First-principles data

Calculations on a Ba$_2$NbN$_3$(001) slab (space group C2/c) (t$_{film}$ = 19.7 Å) with GGA-PBEsol yield an electron affinity of 1.95 eV.
Calculations on a 2D sheet of Bi$_2$SbGaTe$_6$ (space group Pm) (1L nanosheet) with r2SCAN+rVV10 yield an electron affinity of 4.92 eV.
Calculations on a BaAu$_2$SiSe$_4$(001) slab (space group I222) (t$_{film}$ = 12.4 Å) with PBEsol+D3(BJ) yield an electron affinity of 3.92 eV.
With HISS, we obtain for a 2D sheet of SnPtS$_2$Se$_2$ (space group Cm) (layer count 4) (remark: doubtful) an electron affinity of 4.34 eV.
With r²SCAN, we obtain for a RbBi$_2$Br$_7$(010) slab (space group P-1) (t$_{film}$ = 9.1 Å) an electron affinity of 3.84 eV.
Calculations on a Sr$_3$Ga$_2$O$_6$(101) slab (space group I4/mmm) (t$_{film}$ = 7.6 Å) with r²SCAN yield an electron affinity of 3.06 eV.
With HSE, we obtain for an Y$_2$ScAlO$_6$(11-20) slab (space group R-3) (t$_{film}$ = 10.9 Å) an electron affinity of 1.77 eV.
Calculations on a K$_2$CdGeSe$_4$(100) slab (space group I-4) (t$_{film}$ = 7.5 Å) with HISS yield an electron affinity of 3.48 eV.
With vdW-DF3-opt2, we obtain for the (001) surface of CaBi2O4 (space group C2/m) (6.1 Å film) an electron affinity of 3.56 eV.
Calculations on a HCoOCl(11-20) slab (space group P6$_3$mc) (t$_{film}$ = 8.2 Å) with r²SCAN yield an electron affinity of 4.59 eV.
With SOGGA, we obtain for a NaMg$_2$AlSe$_4$(100) slab (space group I-42m) (t$_{film}$ = 6.3 Å) an electron affinity of 3.72 eV.
With r²SCAN, we obtain for a BeHgZnTe$_3$(010) slab (space group Imm2) (t$_{film}$ = 4.3 Å) an electron affinity of 3.34 eV.